{"compound": "gaseous TeCl(NCO)", "method": "PBE0-D3(BJ)", "Te-Cl distance (centre to ligand) [Å]": 2.326, "Te-N distance (centre to ligand) [Å]": 1.999, "intrinsic atomic orbital charge on the central Te [e]": 0.70, "Bader charge on the central Te [e]": 1.01}
{"compound": "gaseous TeCl3⁺", "system": "singlet, cation of: tellurium trichloride", "method": "ωB97X-D3(BJ)", "Te-Cl distance (center to ligand) [Å]": 2.241, "Cl-Te-Cl angle [degrees]": 99}
{"compound": "gaseous TeCl(OiPr)", "system": "name: chloro(isopropoxo)tellurium", "method": "ωB97X-D3(BJ)", "Te-Cl distance [Å]": 2.327, "Te-O distance [Å]": 1.923, "Cl-Te-O angle [degrees]": 97}